According to GGA-PBEsol, a neutral Pd vacancy (site 2 of 2) in Nb12Pd3In (Pmmm) (32-atom cell) has an average DOS within approximately ±0.4 eV of the Fermi level of 1.107 states/eV per atom.
At the GGA-PBEsol level, GaCoSc2 (Fm-3m) (remark: not the ground state) shows a volume per atom of 16 Å³ per atom.
At the HSE level, iridium-site zirconium in A15 IrNb3 (on 1 of 8 sublattice sites) (remark: doubtful) shows a substitution energy of 3.3 eV.
At the r²SCAN level, a (110)-oriented surface of silicon (Si) (P2_1/m) (film thickness: 9.7 Å, termination: H) shows a VBM depth below vacuum of 4.9 eV.
At the SevenNet-l3i5 (machine-learned potential) level, AgZnPSO3 (P1) shows a transverse elastic wave velocity in the polycrystal of 1.955 km s⁻¹ and a θ_D from the mean sound velocity of 256.1 K.
According to HSE, Pt3MgO6 (Cmmm) has a theoretical widest DOS gap near the Fermi level E_F of 1.277 eV and a theoretical E_LUMO − E_HOMO of 1.277 eV.
At the r²SCAN level, Rh3Ru11 (P3m1) shows an average DOS within approximately ±0.4 eV of the Fermi level of 0.918 states/eV per atom.
At the HSE level, Pt3V2(110) surface (I4/mmm) (film thickness 3.8 Å) (remark: doubtful) shows an average DOS within approximately ±0.2 eV of the Fermi level of 0.936 states/eV per atom.
At the SCAN level, germanium-site silicon (9-fold site) in Rh6LaGe4 (P-6m2) (Si doping level: 25%) shows an average DOS within approximately ±0.4 eV of the Fermi level of 0.359 states/eV per atom.
According to rev-vdW-DF2, GeSbSe3 (R-3) has an arithmetic mean of the Voigt and Reuss shear moduli of 15.70 GPa, a VRH Young's modulus of 39.90 GPa, a C11 of 73.55 GPa, a C12 of 25.67 GPa, a C13 of 14.98 GPa and a C33 of 30.97 GPa.
According to GGA-PBEsol, ordered W0.375Mo0.625 (Pmm2) has an average DOS within approximately ±0.4 eV of the Fermi level of 0.586 states/eV per atom.
At the HSE12s level, Al3ZnTi2 (P2/m) shows a volume per atom of 16 Å³ per atom.